{"formula": "distorted cubic TaN(100) without adsorbates", "case": "surface Ta atom (bonded to 5 N, and to O of the adsorbate; 0.6 Å below the adsorbate-free surface's top heavy atom) beside reacted acetic acid (split into C2H3O (on Ta) and OH (on Ta)), adsorption density 0.65 nm⁻²", "xc": "r²SCAN ΔSCF on r²SCAN+rVV10 geometries", "remark": "its lab check passed, but had no case like this; the thin slab distorts; the surface is metastable, as it has a lower form; the slab is probably too thin, so it may be 0.4 eV off; its calibration, in a metal, may not carry over; other products may be lower", "Ta 4f7/2 binding energy (referenced to the Fermi level, calibrated to one measured line) [eV]": 23.89}